Simulation summary

compound; case; functional; remark; shortest adsorbate–surface Mo–O distance (Mo of the adsorbate, O of the surface) [Å]; Δz of the precursor's Mo from the undisturbed layer's top heavy atom, positive above it [Å]; net Bader charge on the adsorbed molecule [e]
a-SiO2 with an OH site density of 4.1 sites/nm²; "MoO2Cl2 adsorbed on a full inhibitor layer of butyl(dimethylamino)dimethylsilane (bound by SiMe2(nBu)(NMe2) + H* → SiC6H15* + C2H7N; 2.1 per nm²), 1.45 nm² of surface per supercell"; r2SCAN+rVV10; "one patch of a glass that a learned potential made; the slab has a lower form"; 3.37; -1.6; -0.01